DFT results

Lu<sub>4</sub>ZrSn<sub>3</sub>O<sub>14</sub> in R-3m by GGA-PBEsol => m<sub>e</sub>* 0.36 m₀